Simulation summary

Q: What does DFT (r2SCAN) give for titanium monoselenide (P63/mmc) (uniaxial strain ∥ [0001]: -0.5%)?
A: The minimum optical phonon frequency ω_min at the Γ point (imaginary modes negative) is 171.3 cm-1.

Task: estimate the PET-OMat-S (machine-learned potential) result for LuSi2NbO8 (I-4m2).
Answer: minimum optical phonon frequency ω_min at the Γ point (imaginary modes negative) 129.7 cm-1, average lattice thermal conductivity at 300 K 11.80 W/(m K), κ_lat ⊥ c at 300 K 11.11 W/(m K), κL,c(300 K) 13.17 W/(m K) and Tr(κL)/3 at 300 K with zero isotopic mass variance 11.82 W/(m K)